Calculated properties

ordered Mg0.5Zn2.5Ga in Immm, no. 71 was studied in r²SCAN, where its lightness in the CIE L*a*b* color space equals 88, its a* value equals 0.00, its b* value equals 0.00 and its C*_ab equals 0.00.